Simulation summary

DFT-HSE06 gives a Mn atom occupying a Hf lattice site (MnHf) in monoclinic hafnium dioxide (charge -1, spin 2, about C1 symmetry, nucleus: O with 3 Hf at 2.08 to 2.18 Å and 1 Mn at 2.26 Å, 2.26 Å from the atom with the most spin) a ¹⁷O A_iso of -10.8 MHz, a ¹⁷O anisotropic HFCC A_aniso (A∥ = A_iso + 2A_aniso) of -1.86 MHz, an e²qQ/h for ¹⁷O of -0.80 MHz, a quadrupole asymmetry parameter of 0.24, a spin density integrated over the atom's Voronoi cell of 0.047 electrons and a s-orbital spin population in the atom's PAW sphere of 0.005 electrons.
r2SCAN on HSE06 geometries predicts that the Ir interstitial (Ir_i) in α-quartz silicon dioxide in P3_221 (charge +1, spin 1, about C2 symmetry, nucleus: O with 2 Si at 1.61 Å, 3.45 Å from the atom with the most spin, mean of 2 alike) (remark: in a test radical the isotropic part was over 25% off the all-electron value) has a ¹⁷O A_iso of -1.32 MHz and a ¹⁷O anisotropic HFCC A_aniso (A∥ = A_iso + 2A_aniso) of -0.60 MHz.